Calculated properties

We ran r²SCAN on Ti_Al at an (a+c)-type threading mixed dislocation in AlN [P6_3mc, #186] (Burgers vector b = 1/3⟨11-23⟩, ξ ∥ [0001], glide plane (1-100), most stable core structure found, defect spacing of 10.0 Å along the dislocation line) and found that its shortest bond length of Ti at the dislocation core in the +1 charge state is 1.78 Å, its Loewdin partial charge of the titanium atom at the dislocation core, for overall defect charge +1 is 1.26 e, its distance r from the core center, most stable site, charge state +1 is 4.0 Å and its excess Voronoi cell volume in the defect-free core at its preferred segregation site (charge state +1) is 6.3 %. When substitutional Ti on the In site at the In-core 90° Shockley partial in InP [F-43m, #216] (Burgers vector 1/6⟨112⟩, line along ⟨110⟩, glide plane (111), core structure: glide set, with the double-period reconstruction, one defect per 16.7 Å of line) is calculated with r²SCAN, the nearest-neighbor distance of Ti in bulk, q = 0 is 2.46 Å, the Löwdin partial charge of Ti in the bulk for the 0 charge state is 0.94 e, the Hirshfeld magnetic moment of Ti in the bulk in charge state 0 is 0.85 Bohr magnetons and the relaxation volume Ω_rel in the bulk for charge state 0 is -6.0 Å^3. When Ti interstitial at the vacancy-type Frank partial in Si [Fd-3m, #227] (Burgers vector 1/3⟨111⟩, line along ⟨110⟩, fault plane (111), core structure: 5/7 ring, with every atom fourfold, one defect per 15.4 Å of line) is calculated with r²SCAN (remark: an electronic state is unsure), the nearest-neighbor distance of Ti in bulk, q = +1 is 2.47 Å, the Löwdin partial charge of Ti in the bulk for the +1 charge state is 0.51 e and the Hirshfeld magnetic moment of Ti in the bulk in charge state +1 is 1.41 Bohr magnetons.